Simulation summary

r2SCAN predicts that a Ga atom (bonded to 4 O; 3.36 Å from the defect) at interstitial H (charge +1; as a hydroxyl; nearest metals Ga at 2.3 Å, Ga at 2.5 Å, In at 3.2 Å, Ga at 3.4 Å and In at 3.5 Å) in a-InGaZnO4 (cooling rate 270 K/ps) (remark: not checked against measurements; a learned potential made the glass; includes a lasting rearrangement of the glass; without the cell's charged background, about 0.2 eV higher per unit of positive charge; with the core hole its sign may differ) has a Ga 1s XPS binding energy shift (initial-state approximation) referenced to the mean of all Ga sites in the defect-free film of -0.01 eV and an initial-state contribution to the Ga 1s binding energy shift, referenced to the same atom with no defect present of 0.02 eV.